Compound; Symmetry; Method; Result
orthorhombic Ca2TaN3; Cmc21, orthorhombic; r2SCAN; "N a-axis RMS displacement at 298 K 0.084 Å; rms vibrational amplitude of N in the b direction at 298 K 0.081 Å; u_rms of N along c at 298 K 0.092 Å"
orthorhombic CdZn4Se4S; Imm2, orthorhombic; r2SCAN; "Cd a-axis RMS displacement at 298 K 0.124 Å; rms vibrational amplitude of Cd in the b direction at 298 K 0.124 Å; u_rms of Cd along c at 298 K 0.122 Å; Zn a-axis RMS displacement at 298 K 0.113 Å; rms vibrational amplitude of Zn in the b direction at 298 K 0.114 Å; u_rms of Zn along c at 298 K 0.115 Å"
monoclinic ZnScMo3O8; Cc, monoclinic; r2SCAN+U; "Mo a-axis RMS displacement at 298 K 0.066 Å; rms vibrational amplitude of Mo in the b direction at 298 K 0.065 Å; u_rms of Mo along c at 298 K 0.069 Å; O a-axis RMS displacement at 298 K 0.077 Å; rms vibrational amplitude of O in the b direction at 298 K 0.078 Å; u_rms of O along c at 298 K 0.084 Å"
tetragonal erbium phosphate; -; r2SCAN; "u_rms of Er along c at 298 K 0.051 Å; u_rms of Er perpendicular to c at 298 K 0.062 Å; u_rms of P along c at 298 K 0.049 Å; u_rms of P perpendicular to c at 298 K 0.062 Å; u_rms of O along c at 298 K 0.068 Å; u_rms of O perpendicular to c at 298 K 0.084 Å"
monoclinic Lu2ZnO4; C2/m, monoclinic; r2SCAN; "O a-axis RMS displacement at 298 K 0.073 Å; rms vibrational amplitude of O in the b direction at 298 K 0.080 Å; u_rms of O along c at 298 K 0.075 Å"
rhombohedral La3YS6; R-3, rhombohedral; r2SCAN+rVV10; "u_rms of La along c at 298 K 0.105 Å; u_rms of La perpendicular to c at 298 K 0.096 Å; u_rms of Y along c at 298 K 0.104 Å; u_rms of Y perpendicular to c at 298 K 0.095 Å; u_rms of S along c at 298 K 0.123 Å; u_rms of S perpendicular to c at 298 K 0.103 Å"
Hf2Te; C2/m; r2SCAN; "Hf a-axis RMS displacement at 298 K 0.072 Å; rms vibrational amplitude of Hf in the b direction at 298 K 0.080 Å; u_rms of Hf along c at 298 K 0.072 Å; Te a-axis RMS displacement at 298 K 0.083 Å; rms vibrational amplitude of Te in the b direction at 298 K 0.077 Å; u_rms of Te along c at 298 K 0.079 Å"
orthorhombic calcium zirconium sulfide (CaZrS3); Pnma, orthorhombic; r2SCAN; "S a-axis RMS displacement at 298 K 0.087 Å; rms vibrational amplitude of S in the b direction at 298 K 0.084 Å; u_rms of S along c at 298 K 0.089 Å"